DFT results

DFT (r2SCAN) gives KLaO2 in R3m (remark: without LO-TO splitting) a highest phonon wavenumber at q = 0 (without LO–TO splitting) of 422 cm⁻¹.
DFT-PBEsol gives InAl3N3Sb in Pm (on the lattice of InAl3N3As) a lowest optical phonon frequency at Γ (imaginary shown as negative) of 45.44 cm⁻¹.